Computed values

AlH(CH3)Br adsorbed on Al-terminated Al3Ti(110) by rev-vdW-DF2 → shortest bond from adsorbate Al to surface Al 2.70 Å, shortest bond from adsorbate Al to surface Ti 2.79 Å, shortest bond from adsorbate Br to surface Al 2.54 Å, shortest bond from adsorbate H to surface Al 1.74 Å, Al-Br bond length within the adsorbate 2.58 Å, Al-C bond length within the adsorbate 1.98 Å
Al(N(CH3)2)2(CH3) adsorbed on Al-terminated Al3Ta(110) by rev-vdW-DF2 → shortest bond from adsorbate Al to surface Al 2.90 Å, shortest bond from adsorbate Al to surface Ta 2.90 Å, shortest bond from adsorbate N to surface Al 2.01 Å, Al-C bond length within the adsorbate 2.00 Å, Al-N bond length within the adsorbate 2.04 Å, C-N bond length within the adsorbate 1.48 Å
adsorbed AlH2(CH3) on Al-terminated θ-CuAl2(001) by rev-vdW-DF2 → shortest bond from adsorbate Al to surface Al 2.61 Å, shortest bond from adsorbate H to surface Al 1.77 Å, Al-C bond length within the adsorbate 1.96 Å, C-H bond length within the adsorbate 1.10 Å, longest Al-H bond length within the adsorbate 1.75 Å
Al(N(CH3)2)2Br* on Al3Sc(111) with mixed Al/Sc termination by rev-vdW-DF2 → shortest bond from adsorbate Al to surface Al 2.71 Å, shortest bond from adsorbate Al to surface Sc 2.95 Å, shortest bond from adsorbate N to surface Sc 2.38 Å, shortest bond from adsorbate N to surface Al 2.10 Å, Al-Br bond length within the adsorbate 2.33 Å, longest Al-N bond length within the adsorbate 1.94 Å
Al(N(CH3)2)3Cl adsorbed on the Al-terminated RuAl(100) surface by rev-vdW-DF2 → shortest bond from adsorbate Al to surface Al 3.00 Å, shortest bond from adsorbate N to surface Al 2.07 Å, longest Al-N bond length within the adsorbate 1.99 Å, longest C-N bond length within the adsorbate 1.49 Å, Al-Cl bond length within the adsorbate 2.20 Å
Al(CH3CH(CH3)O)(C2H5)2 adsorbed on Al-terminated γ-TiAl(110) by rev-vdW-DF2 (remark: some starts fell apart, so it may be short-lived) → shortest bond from adsorbate Al to surface Al 2.65 Å, shortest bond from adsorbate Al to surface Ti 2.84 Å, shortest bond from adsorbate C to surface Al 2.17 Å, shortest bond from adsorbate O to surface Al 1.89 Å, longest Al-C bond length within the adsorbate 2.32 Å, longest C-C bond length within the adsorbate 1.54 Å